bixbyite In2O3 (space group Ia-3), As at an interstitial site, charge +3, defect conc. 1E20 cm-3, w/o free-carrier scattering by PBEsol (partly with r2SCAN force constants) + T-matrix and Boltzmann transport (remark: the same calculation in r2SCAN missed its lab check on dopants that give free carriers; the defect's scattering is probably a little low; rough, as an atom is too loosely held to be harmonic) => mean inverse phonon lifetime at 0.5 THz from defect-induced force-constant changes alone 10 ns⁻¹, mean inverse phonon lifetime at 1 THz from defect-induced force-constant changes alone 400 ns⁻¹, mean inverse phonon lifetime at 1.5 THz from defect-induced force-constant changes alone 89 ns⁻¹, mean inverse phonon lifetime at 2 THz from defect-induced force-constant changes alone 120 ns⁻¹, mean inverse phonon lifetime at 3 THz from defect-induced force-constant changes alone 140 ns⁻¹, mean inverse phonon lifetime at 4 THz from defect-induced force-constant changes alone 130 ns⁻¹
the gas-phase reaction SiMe3(OEt) → SiMe2(OEt) + Me by CCSD(T)//PBE0-D3(BJ) => BDE at 298 K 388.5 kJ/mol
LaAlO3 (perovskite), (001) layer biaxially strained by 0%, C2/c space group by r2SCAN+rVV10 (remark: not checked against measurements; its symmetry isn't settled) => mean La–X distance (X = bonded atom) 2.650 angstrom, minimum La bond distance d_min 2.524 angstrom, effective coordination number of La 11.4, maximum displacement d_max of La from its ideal site 0.00 angstrom, mean Al–X distance (X = bonded atom) 1.896 angstrom, minimum Al bond distance d_min 1.896 angstrom
the reaction NHN* → NH* + N* on N/Ti-terminated TiN(100) by harmonic transition-state theory on optB88-vdW//rev-vdW-DF2 (remark: the same calculation in rev-vdW-DF2 missed its lab check on barriers; a much lower path may exist) => log10 kf(200 °C) in s⁻¹ -6.6, log10 kf(300 °C) in s⁻¹ -3.2, log10 kf(400 °C) in s⁻¹ -0.7, base-10 logarithm of the per-site reverse rate constant in s⁻¹ at 300 °C and unit coverages 0.9
CuAu-I Ga0.5Al0.5As, As-site Te, ordered alloy by DD-RSH-CAM => closest tellurium–aluminum distance, charge state -1 2.62 angstrom, off-center displacement of Te (charge state -1) 0.24 angstrom
ordinary Si–Si bond in the vicinity of the Si(001)/Si4O5N2 interface, 0.1 Å into the amorphous Si4O5N2 from interface 2, total charge 0, reaction: Si-Si + HF → Si-F + H-Si by DFT (r2SCAN) (remark: one path at one site in one model; not checked against measurements) => reverse activation energy 1.04 eV
gaseous (CH2SiCl2)2⁻, doublet, anion of: 1,1,3,3-tetrachloro-1,3-disilacyclobutane by ωB97X-D3(BJ) => highest Hirshfeld atomic spin density on any Cl atom 0.16, minimum stockholder (Hirshfeld) spin population at an individual Si atom 0.03, highest Hirshfeld atomic spin density on any Si atom 0.57, integrated spin density per CH2 group (Hirshfeld partitioning) 0.03
In-Ga-Zn oxide (amorphous, 10:1:1 metal atomic ratio), In atom (bonded to 5 O at 2.02 to 2.23 Å), quenched sample no. 1, free of defects by HSE06 on r2SCAN geometries (remark: such values missed their lab check, which had only other elements; a learned potential made the glass) => C_Q (e²qQ/h) of ¹¹⁵In 199 MHz
a free-standing (001) film of 2 cation layers cut from polar orthorhombic (Pca21) Hf0.5Zr0.5O2, polar axis c, Hf and Zr in alternate planes, with 1 × (OH⁻ added on the positive face and H⁺ added on the negative face) per 26 Å² cell by r2SCAN+rVV10 (remark: not checked against measurements; it may have no barrier to the lower form; sensitive to the arrangement of H; only metastable; the k-mesh can miss a band edge) => depth of the bulk conduction band minimum below the vacuum level of the positive polar face 2.40 eV, bulk-referenced electron affinity (negative polarization face) 2.02 eV
elementary step AlHI* + * → AlH* + I* on Cu(111) by rev-vdW-DF2 (remark: this method missed its lab check; an adsorbate has partly split) => forward barrier Ea,fwd, referenced to the adsorbed reactant 0.04 eV
am-HfO2 with a surface OH concentration of 6.7 per nm², N atom (bonded to 2 C and Si, and to Hf of the surface) of intact adsorbed SiMe2(NMe2)2, adsorbed at a surface density of 0.84 × 10¹⁴ per cm² by PBEsol ΔSCF on r2SCAN+rVV10 geometries (remark: its lab check passed, but had no case like this; one small patch, and a learned potential made the glass) => N 1s core ionization energy (relative to the vacuum level of the surface with no adsorbate, calibrated using one experimental peak) 403.37 eV
Si (space group Fd-3m), ordered alloy formed by replacing 1 out of every 16 Si atoms with Be, F-43m Si15Be cell, zero net charge, (111)[11-2] shear deformation with all other strains free to relax by DFT (r2SCAN) => shear-induced dilatation at 42% shear strain -6.3 %